Computed values

PBEsol predicts that a neutral Ga vacancy (V_Ga) (site 2 of 3) in ordered Ga0.5Al0.5As (space group Cm) (36-atom host supercell) has a computed largest gap near EF of 0.738 eV and a computed energy of the lowest unoccupied state relative to the highest occupied state of 0.000 eV.

r2SCAN gives Y substituting for Zr (site 1 of 2) in HfZr3O8 (space group I-42m) (1 in 12) a computed largest gap near EF of 4.650 eV and a computed energy of the lowest unoccupied state relative to the highest occupied state of 0.000 eV.

PBE predicts that La3YO6 (space group P3m1) has a computed largest gap near EF of 3.934 eV and a computed energy of the lowest unoccupied state relative to the highest occupied state of 3.934 eV.

r2SCAN predicts that P substituting for Se (site 4 of 5) in Zr2Sn2S3Se5 (space group P1) (1 in 10) has a computed largest gap near EF of 0.424 eV and a computed energy of the lowest unoccupied state relative to the highest occupied state of 0.000 eV.

r2SCAN gives Co at the Ag position (Co_Ag) in gamma-silver iodide (site fraction 1/16) (remark: doubtful: the moment doesn't fit the electron count, so bands are partly filled on this k-mesh) a computed largest gap near EF of 1.448 eV and a computed energy of the lowest unoccupied state relative to the highest occupied state of 0.000 eV. Measurements on undoped AgI (zincblende, F-43m) find a band gap of 2.8 eV.

PBE0@PBE predicts that Sb at the Pb position (Sb_Pb) in CaPbF4 (space group R-3m) (in-plane biaxial strain of -1%, (0001) orientation (pseudocubic {111}), 1-in-4 substitution) has a computed largest gap near EF of 3.775 eV, a computed energy of the lowest unoccupied state relative to the highest occupied state of 1.758 eV, a net spin magnetisation per cell of 0.988 μB and a largest local magnetic moment (spin contribution) of 0.334 μB.

HSEsol predicts that ordered InSe0.75S0.25 (space group P3m1) has a computed largest gap near EF of 1.038 eV and a computed energy of the lowest unoccupied state relative to the highest occupied state of 1.038 eV.

LDA predicts that a neutral N vacancy (V_N) (site 1 of 8) in ZrGe2Si3N8 (space group Pm) (42-atom host supercell) has a computed largest gap near EF of 0.956 eV and a computed energy of the lowest unoccupied state relative to the highest occupied state of 0.015 eV.

LDA gives a neutral Cd vacancy in MgCd2O3 (space group P-3m1) (24-atom cell) a computed largest gap near EF of 0.621 eV and a computed energy of the lowest unoccupied state relative to the highest occupied state of 0.000 eV.

HSE06@PBE predicts that a neutral Al-on-In antisite defect (Al_In) (site 3 of 3) in In3GaAl2N6 (space group P3m1) (36-atom host supercell) has a computed largest gap near EF of 1.557 eV and a computed energy of the lowest unoccupied state relative to the highest occupied state of 1.557 eV.

HSE06@PBE gives GeSi2N4 (space group R3m) a computed largest gap near EF of 3.868 eV and a computed energy of the lowest unoccupied state relative to the highest occupied state of 3.868 eV.

PBEsol gives ordered In0.5Ga0.5AlO3 (space group Cm) a computed largest gap near EF of 2.793 eV and a computed energy of the lowest unoccupied state relative to the highest occupied state of 2.793 eV.